Calculated properties

## Cs₂AgTaSe₄ (space group Fddd, orthorhombic), +2% uniaxial strain along [010]
r2SCAN results
volume: 36.6 Å³ per atom